First-principles data

Ti4Pd5Zn (No. 123)
functional: GGA-PBEsol
density of states within about 0.4 eV of the Fermi energy: 0.982 states/eV per atom

RbK3C4O4 (No. 38)
functional: r2SCAN meta-GGA
remark: doubtful: the cell and its end members may not have kept one structure
energy of mixing ΔE_mix (reference states: KCO and RbCO, both in space group I4/mmm): 6.189 meV per atom

CuGaAl (No. 129), neutral antisite Cu on the Al sublattice, 24-site supercell, all Δμ = 0 relative to the elemental phases
functional: r²SCAN+SOC
remark: doubtful
energy of formation: 0.86 eV

scheelite-type BaMoO4 (I41/a), Ga substituting for Mo, 25% Ga
functional: HSE06 hybrid DFT
a-axis length: 5.642 Å
length of lattice vector c: 12.87 Å
doped-site bond distance d_avg, averaged over the 4 nearest neighbours: 1.839 Å
relative change in mean atomic volume: 1.228 %